Calculated properties

According to ωB97M-V//r²SCAN+rVV10, hexafluorobutadiene adsorbed on Si(100)-(2×1), with one NH2 and one H on each dimer, and every NH2 on the same side of the row (coverage 0.85 per nm², reacted: C4H4N2F6 (with H4N2 from the surface, on Si)) (remark: not checked against measurements; other products may be lower) has an adsorption energy of the reacted state relative to the gas-phase molecule (negative if exothermic) of -1.44 eV.

At the rev-vdW-DF2//r²SCAN+rVV10 level, AlMe2Cl adsorbed on bare anatase TiO2(001) (coverage 0.78 per nm², reacted: split into AlCH3Cl (on O and Ti) and CH3 (on Ti), 1 Al-C bond opened) (remark: not checked against measurements; the real surface's reconstruction is left out; counts from the monomer, though the vapour can be largely dimers; other products may be lower) shows an adsorption energy of the reacted state relative to the gas-phase molecule (negative if exothermic) of -3.54 eV.

According to HSE06-D3//r²SCAN+rVV10, ZnEt2 adsorbed on fluorinated β-Ga2O3(010), with 2.9 terminal F and 8.7 bridging F per nm² (coverage 0.73 per nm², reacted: split into ZnC2H5 (on F) and C2H5 (on Ga), 1 Zn-C bond opened) (remark: not checked against measurements; the surface is metastable, as it has a lower form; other products may be lower) has an adsorption energy of the reacted state relative to the gas-phase molecule (negative if exothermic) of -2.63 eV.

According to rev-vdW-DF2//r²SCAN+rVV10, atomic F adsorbed on hydroxylated α-Al2O3(0001), with 15.3 bridging OH per nm² (coverage 0.73 per nm², reacted: HF (with H from the surface, unbound)) (remark: not checked against measurements; other products may be lower) has an adsorption energy of the reacted state relative to the gas-phase molecule (negative if exothermic) of -2.09 eV.

At the ωB97M-V//r²SCAN+rVV10 level, Si₂H₆ adsorbate on a dried a-SiO₂ slab with strained, exposed Si and 1.4 free OH groups/nm² (coverage 0.69 per nm², reacted: split into Si2H5 (on O) and H (on Si), 1 Si-H bond opened) (remark: the same calculation in r2SCAN+rVV10 missed its lab check; one small patch, and a learned potential made the glass; the surface is metastable, as it has a lower form; other products may be lower) shows an adsorption energy of the reacted state relative to the gas-phase molecule (negative if exothermic) of -2.82 eV.

According to r²SCAN+rVV10, ZrCl₄ on Ge(100)(2×1) with a single OH and a single H on each dimer, the OH groups aligned on one side of the row (coverage 0.78 per nm², reacted: split into ZrOHCl3 (with OH from the surface, on O) and Cl (on Ge), 1 Zr-Cl bond opened) (remark: not checked against measurements; other products may be lower) has an adsorption energy of the reacted state relative to the gas-phase molecule (negative if exothermic) of -1.70 eV.

At the rev-vdW-DF2 level, HNMe2 adsorbed on Co(0001), with a full layer of H in fcc hollows (coverage 1.19 per nm², reacted: C2H8N (with H from the surface, unbound)) (remark: not checked against measurements; other products may be lower) shows an adsorption energy of the reacted state relative to the gas-phase molecule (negative if exothermic) of -0.40 eV.

According to ωB97M-V//r²SCAN+rVV10, an otherwise bare AlN(101̄0) slab with adsorbed ClSiMe3 (coverage 1.08 per nm², reacted: split into SiC3H9 (on Al and N) and Cl (on Al), 1 Si-Cl bond opened) (remark: not checked against measurements; other products may be lower) has an adsorption energy of the reacted state relative to the gas-phase molecule (negative if exothermic) of -3.09 eV.

At the vdW-DF2 level, H₂S adsorbed on the clean RuO₂(110) surface (coverage 0.85 per nm², reacted: split into SH (on Ru) and H (on O), 1 S-H bond opened) (remark: the same calculation in r2SCAN+rVV10 missed its lab check; other products may be lower) shows an adsorption energy of the reacted state relative to the gas-phase molecule (negative if exothermic) of -1.63 eV.

According to rev-vdW-DF2, O₃(ads) on bare β-phase Mo₂N(001) (coverage 0.69 per nm², reacted: split into 3 × O (on Mo), 2 O-O bonds opened) (remark: the same calculation in r2SCAN+rVV10 missed its lab check; the surface is metastable, as it has a lower form; other products may be lower) has an adsorption energy of the reacted state relative to the gas-phase molecule (negative if exothermic) of -10.93 eV.

According to rev-vdW-DF2, H₂S on bare t-W₂N(001) (β-Mo₂N structure type) (coverage 0.68 per nm², reacted: split into S (on W) and 2 × H (on W), 2 S-H bonds opened) (remark: the same calculation in r2SCAN+rVV10 missed its lab check; the product may have another structure in this method; the clean slab may have lower forms; the surface is metastable, as it has a lower form; other products may be lower) has an adsorption energy of the reacted state relative to the gas-phase molecule (negative if exothermic) of -4.09 eV.

At the RPBE-D3//r²SCAN+rVV10 level, Zr(NMe2)4 adsorbed on amorphous InGaZnO4 with 6.9 OH per nm² (coverage 0.86 per nm², reacted: ZrC8H25N4 (with H from the surface, on Ga and O)) (remark: not checked against measurements; one small patch, and a learned potential made the glass; the surface is metastable, as it has a lower form; other products may be lower) shows an adsorption energy of the reacted state relative to the gas-phase molecule (negative if exothermic) of -3.56 eV.

According to ωB97M-V//r²SCAN+rVV10, HF adsorbed on hydroxylated bixbyite Y₂O₃(111) with 3.1 × 10¹⁴ bridging OH per cm² (coverage 0.52 per nm², reacted: split into F (on Y) and H (on O), 1 F-H bond opened) (remark: not checked against measurements; other products may be lower) has an adsorption energy of the reacted state relative to the gas-phase molecule (negative if exothermic) of -2.38 eV.

At the RPBE level, O₂ adsorbate on the clean (110) surface of tantalum (coverage 0.81 per nm², reacted: split into 2 × O (on Ta), 1 O-O bond opened) (remark: the same calculation in r2SCAN+rVV10 missed its lab check) shows an adsorption energy of the reacted state relative to the gas-phase molecule (negative if exothermic) of -9.37 eV.

At the vdW-DF2 level, MoCl₅ adsorbed on the clean RuAl(110) surface (coverage 1.00 per nm², reacted: split into MoCl4 (on Al and Ru) and Cl (on Al and Ru), 1 Mo-Cl bond opened) (remark: the same calculation in r2SCAN+rVV10 missed its lab check; other products may be lower) shows an adsorption energy of the reacted state relative to the gas-phase molecule (negative if exothermic) of -3.97 eV.

According to rev-vdW-DF2, WF₆ adsorbate on the clean (110) surface of tungsten (coverage 0.88 per nm², reacted: split into WF5 (on W) and F (on W), 1 W-F bond opened) (remark: the same calculation in r2SCAN+rVV10 missed its lab check; other products may be lower) has an adsorption energy of the reacted state relative to the gas-phase molecule (negative if exothermic) of -3.10 eV.

At the r²SCAN+rVV10 level, HCl adsorbed on a bare NiSi(010) slab, Pnma convention with the shortest lattice constant along b (coverage 0.89 per nm², reacted: split into Cl (on Si) and H (on Si), 1 Cl-H bond opened) (remark: not checked against measurements; the thin slab distorts; the surface is metastable, as it has a lower form; other products may be lower) shows an adsorption energy of the reacted state relative to the gas-phase molecule (negative if exothermic) of -2.29 eV.

According to rev-vdW-DF2//r²SCAN+rVV10, HCl adsorbed on the clean NiO(100) surface (coverage 0.73 per nm², reacted: split into Cl (on Ni) and H (on O), 1 Cl-H bond opened) (remark: not checked against measurements; no Hubbard U) has an adsorption energy of the reacted state relative to the gas-phase molecule (negative if exothermic) of -1.10 eV.

At the HSE06-D3//r²SCAN+rVV10 level, InMe3 adsorbed on bare β-Si3N4(0001) (coverage 0.67 per nm², reacted: split into In (on N) and 3 × CH3 (on Si), 3 In-C bonds opened) (remark: not checked against measurements; the surface is metastable, as it has a lower form; other products may be lower) shows an adsorption energy of the reacted state relative to the gas-phase molecule (negative if exothermic) of -7.66 eV.

According to RPBE-D3//r²SCAN+rVV10, SiMe2Cl2 adsorbed on hydroxylated monoclinic HfO2(-111), with 2.3 terminal OH and 2.3 bridging OH per nm² (coverage 0.76 per nm², reacted: split into SiC2H6Cl (on Hf and O) and Cl (on Hf), 1 Si-Cl bond opened) (remark: not checked against measurements; other products may be lower) has an adsorption energy of the reacted state relative to the gas-phase molecule (negative if exothermic) of -1.77 eV.

At the rev-vdW-DF2 level, AlMe3 adsorbed on bare CoSi2(111), ending in a Si-Co-Si trilayer (coverage 0.91 per nm², reacted: split into AlCH3 (on Co and Si) and 2 × CH3 (on Si), 2 Al-C bonds opened) (remark: not checked against measurements; counts from the monomer, though the vapour can be largely dimers; other products may be lower) shows an adsorption energy of the reacted state relative to the gas-phase molecule (negative if exothermic) of -2.93 eV.

According to optB88-vdW, WCl₆ adsorbed on the clean C54 TiSi₂(001) surface (coverage 0.64 per nm², reacted: split into WCl3 (on Si and Ti) and 3 × Cl (on Ti), 3 W-Cl bonds opened) (remark: not checked against measurements; the thin slab distorts; the surface is metastable, as it has a lower form; other products may be lower) has an adsorption energy of the reacted state relative to the gas-phase molecule (negative if exothermic) of -8.58 eV.

According to vdW-DF2, MgCp2 adsorbed on bare Rh(111) (coverage 1.01 per nm², reacted: split into MgC5H5 (on Rh) and C5H5 (on Rh), 5 Mg-C bonds opened) (remark: the same calculation in r2SCAN+rVV10 missed its lab check; other products may be lower) has an adsorption energy of the reacted state relative to the gas-phase molecule (negative if exothermic) of -2.18 eV.

According to HSE06-D3//r²SCAN+rVV10, AlMe2(OiPr) adsorbed on Si0.5Ge0.5(100), with OH on each dimer's Si and H on its Ge, on alternate sides of the row (coverage 0.82 per nm², reacted: AlC5H14O2 (with OH from the surface, on Si)) (remark: not checked against measurements; one random arrangement of the alloy; counts from the monomer, though the vapour can be largely dimers; other products may be lower) has an adsorption energy of the reacted state relative to the gas-phase molecule (negative if exothermic) of -1.61 eV.